[optB86b-vdW] Ge5S18 in P2: net magnetization = 0.00 μ_B/atom
[HSE06] PtSbAs in Pca21: net magnetization = 0.00 μ_B/atom
[r²SCAN] molybdenum monoboride in I4_1/amd: net magnetization = 0.00 μ_B/atom
[HSE06] pyrochlore lutetium stannate: net magnetization = 0.00 μ_B/atom
[r2SCAN+rVV10] HgInPSe in R3m: net magnetization = 0.00 μ_B/atom
[PBEsol] Cs2RbBi2NbV2O12 in C2/c: net magnetization = 0.00 μ_B/atom
[r²SCAN] IrBeB3 in Pmn2_1: net magnetization = 0.00 μ_B/atom
[r²SCAN] ThTiO4 in I4_1/a: net magnetization = 0.00 μ_B/atom